compound & space group & system & theory & remark & result \\
\hline
PtNi3Al4 & Cmmm & - & DFT-PBEsol & without LO-TO splitting & top zone-centre optical mode 393 1/cm \\
trigonal Ga5InAs6 & P3m1, no. 156 & neutral interstitial lithium atom (Li_i), relative to the pure elements, supercell of 36 atoms & DFT-PBEsol & doubtful & formation enthalpy -0.03 eV \\
alpha-Ga2O3 & - & (0001) slab, film thickness 9.0 Å & MACE-MPA-0 (machine-learned potential) & - & surface energy per unit area 0.98 J/m^2 \\
orthorhombic ordered Ga0.5Al0.5As & Pmc2_1, no. 26 & (010) slab, film thickness 6.9 Å & DFT-PBE & - & theoretical energy band gap 1.48 eV \\
monoclinic NbSb2 & C2/m, no. 12 & - & DFT-PBEsol & - & shortest nearest-neighbor distance 2.791 Å \\
monoclinic TaZrTe4 & P2/m, no. 10 & - & PET-OMat-S (machine-learned potential) & doubtful: it includes the strain energy of another functional's geometry & heat of formation -0.58 eV per atom \\
ilmenite CdSnO3 & R-3, no. 148 & (0001) slab, film thickness 19.7 Å & DFT (LDA) & - & electron affinity χ 5.24 eV \\
rhombohedral Sc2CS & R3m, no. 160 & neutral carbon vacancy (V_C), supercell size: 28 atoms & DFT-PBE & - & net spin magnetic moment per cell 2 μ_B; maximum local spin moment 0.651 μ_B \\